Simulation summary

1. Si(100)-(2×1), with one F on each dimer atom, etch step (*Si)2SiF2 + HCl(g) → (*Si)SiClF2 + *SiH (HCl breaking the Si-Si back bond; once the site has reacted with 1 F2), 1.18 nm² cell: HSE06-D3(BJ)//r2SCAN+rVV10 with a CCSD(T) cluster correction (remark: not checked against measurements) adsorption energy before reaction (negative if bound) -0.18 eV, reaction energy (from the separated reactants to the product) -0.75 eV
2. α-cristobalite SiO2(101) with 4.9 single silanols per nm², etch step (*O)3SiF + CH2F2(g) → (*O)2SiF2 + *OCH2F (CH2F2 breaking the Si-O back bond), 1.63 nm² cell: RPBE//r2SCAN+rVV10 (remark: not checked against measurements) adsorption energy before reaction (negative if bound) -0.02 eV, reaction energy (from the separated reactants to the product) 1.15 eV